DFT results

- saddle-point configuration for an inward F hop at the Ru(0001) surface, the most weakly bound atom of an adsorbed layer of 5.2 F atoms/nm² (3 per cell), with the others left on the surface, between its most stable site on the surface and that 2.15 to 4.3 Å deep: rev-vdW-DF2 (remark: the saddle leads to a state with a displaced host atom; the saddle leads to a state with another adatom moved) largest displacement of a host atom (in the cell, from all its F atoms together) 1.00 Å, strain energy of the host lattice (in the cell, from all its F atoms together) 5.59 eV
- gas-phase silylation Ni(CH2CHCH2)Cp + Si2Cl6 → Ni(SiCl3)Cp + SiCl3CH2CHCH2: PBE0-D3(BJ)//ωB97X-D3(BJ) (remark: not checked against measurements; a ground state's spin is unsure) reaction enthalpy at 298 K 15.4 kJ/mol
- w-AlN, vacancy–scandium complex (v_Al–Sc_Al), charge -2, spin 1/2, about C1 symmetry, nucleus: Sc with 5 N at 1.93 to 2.72 Å, part of the defect, 4.36 Å from the atom with the most spin: PBEsol on HSE06 geometries (remark: not checked against measurements) quadrupole coupling eQVzz/h of ⁴⁵Sc -31.4 MHz
- monoclinic HfO2, zirconium–tantalum complex (Zr_Hf–Ta_Hf), charge +1, atom: Ta with 7 O at 1.94 to 2.21 Å, part of the defect: r2SCAN ΔSCF (remark: such values missed their lab check, which had only other elements; the frozen core may make Ta's shifts 10 to 20% too large) core-level Ta 4f binding-energy shift (relative to Ta on Hf's site at charge +1) -0.02 eV, initial-state part of the Ta 4f shift (relative to Ta on Hf's site at charge +1) -0.02 eV, final-state (screening) part of the Ta 4f shift (relative to Ta on Hf's site at charge +1) 0.00 eV